PBEsol on HSE06 geometries gives Zn on Ga's site in InGaZnO4 in P2/m (Ga and Zn ordered in rows, charge 0, spin 1/2, about Cs symmetry, nucleus: Zn with 4 O at 1.94 to 1.98 Å, part of the defect, 2.52 Å from the atom with the most spin) (remark: the isotropic part lacks core polarization) an isotropic hyperfine coupling constant of ⁶⁷Zn of -12.5 MHz and an axial hyperfine parameter b(⁶⁷Zn) (where A∥ = a + 2b) of 4.52 MHz.
DD-PBE0 on HSE06 geometries gives a Zn–N defect pair (Zn_i–N_O) in B4 zinc(II) oxide (charge +2, spin 1/2, about C1 symmetry, nucleus: Zn with 3 O at 1.88 to 2.04 Å, 1 N at 2.04 Å and 1 Zn at 2.51 Å, 2.04 Å from the atom with the most spin) (remark: the isotropic part lacks core polarization) an isotropic hyperfine coupling constant of ⁶⁷Zn of -16.0 MHz and an axial hyperfine parameter b(⁶⁷Zn) (where A∥ = a + 2b) of 2.16 MHz.
PBEsol on HSE06 geometries predicts that As on Si's site next to Zn on Si's site in diamond cubic Si in Fd-3m (charge 0, spin 1/2, about Cs symmetry, nucleus: Zn with 3 Si at 2.34 to 2.42 Å and 1 As at 2.45 Å, part of the defect, 2.41 Å from the atom with the most spin) (remark: the isotropic part lacks core polarization) has an isotropic hyperfine coupling constant of ⁶⁷Zn of -5.05 MHz and an axial hyperfine parameter b(⁶⁷Zn) (where A∥ = a + 2b) of 7.18 MHz.